formula; symmetry; method; result
cesium lithium indium oxide (Cs2Li3InO4); Ibam, #72; an optimally tuned hybrid (PBE-based, with a spin-orbit correction); excess of the minimum direct energy gap over E_g as predicted by the optimally tuned hybrid 0.00 eV
copper gallium iodide (CuGaI4); I-4, #82; an optimally tuned hybrid (PBE-based, with a spin-orbit correction); excess of the minimum direct energy gap over E_g as predicted by the optimally tuned hybrid 0.10 eV
calcium yttrium aluminum oxide (CaYAlO4); I4mm, #107; an optimally tuned hybrid (PBE-based, with a spin-orbit correction); excess of the minimum direct energy gap over E_g as predicted by the optimally tuned hybrid 0.59 eV
InGe2SbO8; C2/c, #15; an optimally tuned hybrid (PBE-based, with a spin-orbit correction); excess of the minimum direct energy gap over E_g as predicted by the optimally tuned hybrid 0.01 eV
lithium tin sulfide (Li2SnS3); Imm2, #44; an optimally tuned hybrid (PBE-based, with a spin-orbit correction); excess of the minimum direct energy gap over E_g as predicted by the optimally tuned hybrid 0.05 eV
ordered Mg0.75Zn0.25O; Cmmm, #65; an optimally tuned hybrid (PBE-based, with a spin-orbit correction); excess of the minimum direct energy gap over E_g as predicted by the optimally tuned hybrid 0.06 eV
rhombohedral CsGeCl3; R3m, #160; an optimally tuned hybrid (PBE-based, with a spin-orbit correction); excess of the minimum direct energy gap over E_g as predicted by the optimally tuned hybrid 0.00 eV
magnesium oxide (MgO); Fm-3m, #225; an optimally tuned hybrid (PBE-based); "excess of the minimum direct energy gap over E_g as predicted by the optimally tuned hybrid 0.00 eV; optimally tuned α_SR 34.4 %; Wannier function spread (tuning orbital) 0.88 Å²"
sodium molybdenum oxide (Na2MoO4); Fddd, #70; an optimally tuned hybrid (PBE-based, with a spin-orbit correction); excess of the minimum direct energy gap over E_g as predicted by the optimally tuned hybrid 0.03 eV
lithium calcium oxide (Li2Ca4O5); P-3m1, #164; an optimally tuned hybrid (PBE-based); "excess of the minimum direct energy gap over E_g as predicted by the optimally tuned hybrid 0.45 eV; optimally tuned α_SR 28.7 %; Wannier function spread (tuning orbital) 1.16 Å²"
CsLiBr2; P4/nmm; an optimally tuned hybrid (PBE-based, with a spin-orbit correction); excess of the minimum direct energy gap over E_g as predicted by the optimally tuned hybrid 0.17 eV
sodium scandium bromide (Na3ScBr6); R-3, #148; an optimally tuned hybrid (PBE-based, with a spin-orbit correction); excess of the minimum direct energy gap over E_g as predicted by the optimally tuned hybrid 0.02 eV